Mo(110)-(2×1) with 0.5 ML of O in threefold hollow sites, surface Mo atom (bonded to 2 O, H and 10 Mo; 1.1 Å below the adsorbate-free surface's top heavy atom) beside reacted GeH4 (split into GeH3 (on Mo) and H (on Mo)), coverage 0.89 per nm²
functional: r2SCAN+rVV10
remark: other products may be lower
smallest bonded Mo–O distance: 2.03 Å
longest Mo–O bond: 2.06 Å
Mo–H bond length: 2.08 Å
d_min(Mo–Mo): 2.64 Å
largest bond length d(Mo–Mo): 3.17 Å